compound & symmetry & functional & cell volume per atom [Å3/atom] \\
\hline
indium aluminum phosphide (InAlP2) & P3m1 & GFN1-xTB (tight binding) & 23.8 \\